Computed values

At the LC-ωPBE-D3(BJ)/SMD//B3LYP-D4 level, Ti-N scission by HF at an oxidized Ti nitride surface (aqueous, cluster model Ti(OH)3-NHTi(OH)3) (3 additional explicit waters, etchant concentration 1 mol/L, via initial coordination of the entering group to the metal) (remark: this method missed its lab check; the change with temperature is unreliable; the metal has fewer neighbors than in many solids, so may react far more easily than its film; the metal may hold too few waters; ωB97M-V's barriers on metals are below measured ones; forms with a further bridge, which can be much lower, were left out) shows a log10 of the pseudo-first-order Eyring rate constant per bond in s⁻¹ at 80 °C and 1 mol/L etchant of 9.4.
According to r2SCAN+rVV10, SiMe3Cl adsorbed on fluorinated anatase TiO2(101), with 5.2 terminal F and 5.2 bridging F per nm² (molecular adsorption, coverage 0.86 nm⁻²) has an E_def,surf of 0.01 eV, an adsorbate preparation energy of 0.01 eV, an interaction energy between the deformed adsorbate and the deformed surface of -0.41 eV and an adsorption energy contribution from nonlocal vdW correlation of -0.29 eV.
According to r2SCAN+rVV10, HfCp2Me2 adsorbed on bare Co(0001) (coverage 1.19 per nm², intact) has a Bader charge on the adsorbate (net, positive for electron loss) of 0.05 e, a ΔΦ_ads of -2.28 eV and an unsigned net spin moment of the adsorbate by Hirshfeld population analysis of 0.08 μB.
At the ωB97M-V//ωB97X-D3(BJ) level, the HfS + S⁺ + 2e⁻ channel in the electron ionization of gas-phase HfS2 (remark: not checked against measurements) shows a thermodynamic energy threshold E_thr at 0 K of 14.83 eV.
At the B2GP-PLYP-D3(BJ)//ωB97X-D3(BJ) level, gaseous SnI2 (name: tin diiodide) (remark: not checked against measurements) shows a vertical ionization energy of 8.79 eV, an adiabatic ionization energy (AIE) including structural rearrangement of the cation of 8.65 eV and an EA_adiab of 1.84 eV.
At the PBEsol on HSE06 geometries level, Fe on Hf's site in monoclinic HfO2 in P21/c (charge +2, spin 3, about C1 symmetry, nucleus: Hf with 7 O at 2.02 to 2.23 Å, 3.91 Å from the atom with the most spin) (remark: a lower, rearranged state exists; not a gapped ground state in this method) shows a Voronoi atomic spin population ρ of -0.015 electrons.
At the HSE06 level, F on C's site in 4H-SiC in P63mc (in its lowest form at each charge) (remark: it may have changed its form; not checked against measurements) shows an E_form(ε_biax = -2%) − E_form(ε_biax = 0), (001) plane, q = 0 of -179 meV.
At the DD-PBE0 level, O_i in a-Ga-Zn-O (Ga:Zn = 2:1) (site with a peroxide configuration at q = 0, O–Ga and O–Zn bonds of 1.89 and 2.22 Å on one O and 1.86 and 2.05 Å on the other, respectively) (remark: a learned potential made the glass; not checked against measurements, and a related check on crystals missed; a single hole may be bound too weakly; one site in one model) shows an effective U parameter (correlation energy) of -0.69 eV.
At the r2SCAN+rVV10 level, a freestanding HfO2 membrane with (101) faces and 6 cation layers, derived from the tetragonal P42/nmc polymorph (3.6 × 3.6 × 5.2 Å cell setting, adsorbate-free, 2 Hf-site Lu dopant(s) and 1 vacant O site(s) per 45 Å² cell, dopants at mid-thickness) (remark: not checked against measurements; includes the doped film's leaving its phase) shows a solution energy (taking up bixbyite Lu2O3 and giving off monoclinic HfO2) of -0.426 eV per Lu and an absolute change on doping in the vacuum-level difference between the two faces of 0.23 eV.
At the r2SCAN+rVV10 level, Mo-site N in free-standing MoSi2N4 single layer shows a favored charge state with the Fermi energy at the gap centre of 0.00 e.
At the PBEsol level, tetragonal TiIr in No. 123 (crystal structure from r2SCAN) (remark: the lattice has imaginary phonons at 295 K in one or more functionals) shows a specific Sharvin conductance, (001) plane of 1.24 ×10¹⁵ S/m², a specific Sharvin conductance, (100) plane of 1.01 ×10¹⁵ S/m², a specific Sharvin conductance, (110) plane of 1.02 ×10¹⁵ S/m², a specific Sharvin conductance, (101) plane of 1.24 ×10¹⁵ S/m² and a specific Sharvin conductance, (111) plane of 1.20 ×10¹⁵ S/m².
According to HISS, S on N's site in β-Si3N4 in P63/m (on the N site with 3 Si neighbours at a mean 1.73 Å, net spin 1 μB at charge 0 and 0 μB at charge -1) (remark: one charge is never the lowest (negative U); this method missed its lab check) has an acceptor level (1−/0) above Ev of 4.36 eV and an acceptor level (1−/0) below Ec of 2.26 eV.
At the rev-vdW-DF2 level, CH3 adsorbed on Mo(110) shows a nearest surface Mo distance from adsorbate C of 2.28 angstrom and a d_max(C-H) within the adsorbate of 1.13 angstrom.
According to r2SCAN, oxygen vacancy near the interface of silicon (001) with SiO2 (0.0 Å into the Si from interface 1, total charge 0, reaction: Si-Si + H2 → Si-H + H-Si) (remark: one path at one site in one model; the reactants have a lower arrangement; not checked against measurements) has an Ea (forward) of 1.40 eV.
At the LAK on r2SCAN geometries level, an In atom (bonded to 6 O at 2.11 to 2.26 Å) in amorphous In-Ga-Zn oxide (In:Ga:Zn = 5:1:3) (defect-free, quenched sample 1) (remark: such values missed their lab check, which had only other elements; a learned potential made the glass) shows a ¹¹⁵In C_Q of 64 MHz.
At the transition-state theory on r2SCAN+rVV10 level, (cyclopentadienyl)tris(dimethylamido)hafnium adsorbed on a full inhibitor layer of ethanol (bound by EtOH → C2H5O* + ½ H2; 5.7 per nm²) on clean Ru(0001) (supercell area 1.57 nm², p_gas = 10 Pa) (remark: not checked against measurements; with estimated vibrations) shows a log10 θeq of the intact molecule at 250 °C, neglecting reactions of -9.9.
According to B2GP-PLYP-D3(BJ)//ωB97X-D3(BJ), the gas-phase dissociation TaF5(CO) → TaF5 + CO (remark: not checked against measurements) has a bond dissociation energy (BDE) at 0 K of 0.44 eV.
At the PBEsol level, randomly distributed Sc_Al substitutional defects in cubic Al3Sc in No. 221 (defect-to-lattice-site ratio 5.8:100, corresponding to 8% of the aluminum positions) shows a typical nearest-neighbor distance d(Sc–Sc) of 3.00 angstrom, a typical nearest-neighbor distance from Sc to Al of 2.86 angstrom and a typical nearest-neighbor distance d(Al–Al) of 2.88 angstrom.
At the transition-state theory on ωB97M-V//r2SCAN+rVV10 level, the reaction aniline → C6H7N(H)* (in which the surface's O-H bond parts, with what it took from the surface in brackets) on a-WO3 with 4.1 OH/nm² (W native oxide model) (supercell area 1.46 nm², p_gas = 10 Pa) (remark: r2SCAN+rVV10 missed its lab check on sticking probabilities; no saddle was found; one patch of a glass that a learned potential made) shows a log10 of the site-normalised forward rate (s⁻¹) at 250 °C, reverse step neglected of 4.4.
According to r2SCAN+rVV10, a short-circuited SrRuO3/BaTiO3/SrRuO3 (001) capacitor with a tetragonal P4mm film and RuO2-terminated electrodes (17 cation planes thick, ending in BaO, cubic perovskite SrRuO3 strained to fit the film, abrupt single-domain model, with Ca in place of all the outermost cations at its top interface, polarized toward the top interface) (remark: not checked against measurements; sensitive to spin) has a displacement field D in the middle of the film of 22.3 μC/cm2.
At the ωB97M-V//ωB97X-D3(BJ) level, gaseous SiCpCl3 (name: trichloro(cyclopentadienyl)silane) shows an energy change of the cation on relaxation from the neutral geometry of -0.32 eV.
At the transition-state theory on ωB97M-V//r2SCAN+rVV10 level, the reaction O-H* + Ru(EtCp)(NC4H4) → O-Ru(EtCp)* + pyrrole (Ru(EtCp)(NC4H4) = (ethylcyclopentadienyl)(pyrrolyl)ruthenium) at a full inhibitor layer of acetic acid (bound by AcOH + OH* → C2H3O2* + H2O; 0.7 per nm²) on SiOCH model surface of methylated a-SiO2 (2.8 Si-CH3/nm², 1.4 OH/nm²) (supercell area 1.45 nm², p_gas = 10 Pa) (remark: not checked against measurements; one patch of a glass that a learned potential made; the slab may have a lower form; with estimated vibrations) shows an Ea,des of the gaseous product at 250 °C (Arrhenius) of 0.75 eV and a base-10 logarithm of the product desorption rate constant in s⁻¹ at 250 °C of 10.2.
At the RPBE ΔSCF on r2SCAN+rVV10 geometries level, a surface Ir atom (bonded to H and 9 Ir; 1.2 Å below the adsorbate-free surface's top heavy atom; one of 2 alike) beside reacted GeH4 (split into GeH2 (on Ir) and 2 × H (on Ir)) on Ir(111) slab with a p(2×2) array of O adatoms in threefold fcc positions (¼ monolayer) (surface coverage 0.98 nm⁻²) (remark: its lab check passed, but had no case like this; other products may be lower) shows an Ir 4f7/2 core-electron binding energy (CEBE) from EF on a scale anchored to one measured line of 60.42 eV and an iridium 4f7/2 core-electron binding energy shift (ΔCEBE) from the same level in the substrate of -0.39 eV.
At the HSE06 (partly with r2SCAN force constants) + T-matrix and Boltzmann transport level, an arsenic atom occupying an aluminum lattice site in cubic AlP (q = +2, without phonon-carrier scattering) (remark: the same calculation in r2SCAN missed its lab check on dopants that give free carriers; the defect's scattering is probably a little low) shows a defect density threshold for 10% suppression of κph at room temperature of 1.1e+19 cm⁻³ and a defect density threshold for 50% suppression of κph at room temperature of 1.5e+20 cm⁻³.